We ran SOGGA on Pt₃In₂ (P6₃/mmc) (remark: doubtful) and found that its DOS near EF (about ±0.4 eV) is 0.228 states/eV per atom.
We ran r²SCAN on Au substituting for Pt (next to 8 Pt and 4 V) in TiVPt6 (P4/mmm) (1 in 24) and found that its DOS near EF (about ±0.4 eV) is 0.609 states/eV per atom, its spin polarisation in the vicinity of the Fermi level is 47.70 %, its total spin magnetic moment of the cell is 6.709 Bohr magnetons and its largest local magnetic moment (spin contribution) is 1.865 Bohr magnetons.
We ran r²SCAN+SOC on Pb substituting for In (site 1 of 2) in Sr9In3O2 (P-3) (1 in 9) and found that its DOS near EF (about ±0.4 eV) is 0.725 states/eV per atom.
When the Ni_Ir defect in Sr₂IrGe (R3m) (doped with 14.3% nickel) is calculated with r²SCAN+rVV10+SOC, the DOS near EF (about ±0.4 eV) is 0.762 states/eV per atom.